Calculated properties

Task: estimate the PET-MAD-S 1.6 (machine-learned potential) result for ordered Zr0.25Ti0.75Si (Pmmm).
Answer: average volume per atom 15 A^3/atom

Task: estimate the r2SCAN result for rhombohedral FeF3 (R-3c).
Answer: max. atomic spin moment ms 4.199 μ_B
In the lab, it shows an ordered moment of 4.45 μB (rhombohedral, for Fe, neutron diffraction).